Simulation summary

* amorphous In-Ga-Zn oxide (In:Ga:Zn = 3:2:1), O atom (bonded to 2 In, 1 Ga and 1 Zn; 2.70 Å from the defect) at an O vacancy holding two H (charge +2; as one H on metal and a hydroxyl; the missing O was bonded to 2 In and 1 Zn; nearest metals In at 1.9 Å, Zn at 2.3 Å, In at 2.6 Å, Ga at 2.9 Å and Ga at 3.3 Å): r2SCAN meta-GGA (remark: not checked against measurements; a learned potential made the glass; without the cell's charged background, about 0.2 eV higher per unit of positive charge; with the core hole its sign may differ) initial-state O 1s binding-energy shift (relative to its element's mean in the defect-free film) -0.01 eV, initial-state O 1s binding-energy shift (relative to the same atom without the defect) 0.38 eV
* IGZO (InGaZnO$_4$) (P2/m), defect pair of zinc on the gallium site and an oxygen vacancy ($\mathrm{Zn_{Ga}}$–$\mathrm{V_{O}}$), row-ordered Ga/Zn, charge state -1, at the O site coordinated by 2 Ga (1.88–2.15 Å) and 2 Zn (1.97 Å): r2SCAN meta-GGA (remark: such values missed their lab check) initial-state O 1s binding-energy shift from the perfect crystal (one atom 2.2 Å from the defect's centre) -0.37 eV, initial-state O 1s binding-energy shift from the perfect crystal (one atom 2.4 Å from the defect's centre) -0.62 eV, initial-state O 1s binding-energy shift from the perfect crystal (mean over 2 atoms 2.6 Å from the defect's centre) -0.80 eV, initial-state O 1s binding-energy shift from the perfect crystal (mean over 2 atoms 3.2 Å from the defect's centre) -0.07 eV, initial-state O 1s binding-energy shift from the perfect crystal (mean over 3 atoms 3.3 Å from the defect's centre, the lower in value of 2 sorts there) -0.39 eV, initial-state O 1s binding-energy shift from the perfect crystal (one atom 3.3 Å from the defect's centre, the higher in value of 2 sorts there) -0.35 eV
* m-zirconium dioxide, antimony substitutional on zirconium ($\mathrm{Sb_{Zr}}$), charge -1, atom: O with 3 Zr at 2.12 to 2.20 Å and 1 Sb at 2.60 Å, 2.6 Å from the defect: PBEsol ΔSCF on r2SCAN geometries (remark: such values missed their lab check) core-level O 1s binding-energy shift (relative to the same site in the perfect crystal) -0.61 eV, core-level O 1s binding-energy shift (relative to the mean over O's sites in the perfect crystal) -0.39 eV
* gas-phase dissociative ionization e⁻ + ZrCpBr → ZrCp⁺ + Br + 2 e⁻: CCSD(T)//ωB97X-D3(BJ) (remark: not checked against measurements) thermochemical threshold energy at 0 K 10.47 eV